Computed values

Q: What does PBEsol give for the ordered W0.5Mo0.5 (100) surface (Cmmm, No. 65) (11.0 Å thick layer)?
A: The mean distance to the nearest neighbour is 2.657 Å, the distance between the film's outermost nuclei is 9.137 Å and the shortest distance between two atoms is 2.609 Å.

Task: estimate the PBE result for the Ca2MgPtPd (100) surface (Imm2, No. 44) (4.3 Å thick layer).
Answer: mean distance to the nearest neighbour 2.701 Å, distance between the film's outermost nuclei 3.330 Å and shortest distance between two atoms 2.546 Å

Q: What does PBEsol give for the TaW2Ge2Si4 (010) surface (Cm, No. 8) (9.2 Å thick layer)?
A: The mean distance to the nearest neighbour is 2.572 Å, the distance between the film's outermost nuclei is 7.321 Å and the shortest distance between two atoms is 2.496 Å.

Task: estimate the PBEsol result for the Li2MnO2 (0001) surface (P-3m1, No. 164) (5.2 Å thick layer).
Answer: mean distance to the nearest neighbour 1.993 Å, distance between the film's outermost nuclei 3.815 Å and shortest distance between two atoms 1.933 Å

Q: What does rVV10 give for a (001) slab of PbS (ca. 12 Å thick, outermost lead exchanged for tin)?
A: The mean distance to the nearest neighbour is 2.723 Å, the height between the outermost atoms is 8.948 Å and the distance from a replaced site to the nearest atom of the rest of the film is 2.684 Å.

Task: estimate the LDA result for the (110) surface of TaC (F-43m) (11.8 Å film).
Answer: mean distance to the nearest neighbour 2.035 Å, distance between the film's outermost nuclei 10.24 Å and shortest distance between two atoms 2.000 Å

Task: estimate the PBEsol result for a sheet of SnPb3Se4.
Answer: mean distance to the nearest neighbour 2.770 Å, height between the outermost atoms 2.842 Å, lattice constant a 8.616 Å, lattice constant b 8.629 Å, mean distance from Sn to its 5 nearest neighbours 2.981 Å and mean distance from Pb to its 5 nearest neighbours 2.998 Å

Q: What does PBE give for the (110) surface of NbNO (I41md) (5.6 Å film)?
A: The mean distance to the nearest neighbour is 1.886 Å, the distance between the film's outermost nuclei is 4.813 Å and the shortest distance between two atoms is 1.847 Å.

Q: What does PBE give for the TiNbN2 (11-20) surface (P-6m2, No. 187) (5.9 Å thick layer)?
A: The mean distance to the nearest neighbour is 2.032 Å, the distance between the film's outermost nuclei is 4.294 Å and the shortest distance between two atoms is 1.949 Å.

Task: estimate the PBE+D3(BJ) result for a sheet of TaSn3Se8 (P2/m) (2 layers).
Answer: mean distance to the nearest neighbour 2.655 Å, height between the outermost atoms 9.514 Å and mean spacing of the layers 6.063 Å

Task: estimate the r²SCAN result for the (100) surface of ZrO2 (P42/nmc) (7.2 Å film).
Answer: mean distance to the nearest neighbour 2.016 Å, distance between the film's outermost nuclei 5.670 Å and shortest distance between two atoms 2.001 Å

Task: estimate the PBE result for the ordered Hf0.5Zr0.5N (11-20) surface (P-6m2, No. 187) (6.3 Å thick layer).
Answer: mean distance to the nearest neighbour 2.138 Å, distance between the film's outermost nuclei 4.741 Å and shortest distance between two atoms 2.065 Å